With r2SCAN with HSE06 band edges, we obtain for the erbium monosulfide/3C-SiC (001) contact (remark: this method failed its lab check; 4f levels left out) an electron injection barrier of 0.59 eV and a hole injection barrier of 1.63 eV.
Calculations on a Fm-3m diiridium phosphide (111)/P6₃mc indium nitride (10-10) junction with r2SCAN+rVV10 (remark: this method failed a lab check: work of separation) yield a work of interfacial separation of 2.40 J m⁻².